intermetallic LuRu in Pm3̄m was studied in r²SCAN, where its electron-phonon resistivity at 300 K equals 7.1 μΩ·cm.
Within HSE06, intermetallic Nb₂PtAl₃ in Cmmm (+2% isotropic strain within the (001) plane) is found to have a volume of 16.0 Å³ per atom.
LuTiNO2 in I212121 was studied in TM, where its volume equals 11.3 Å³ per atom.
Within PET-MAD-S 1.6 (machine-learned potential), FrK₃I₄ (francium potassium iodide) in Cmmm is found to have a formation energy per atom of -1.81 eV/atom.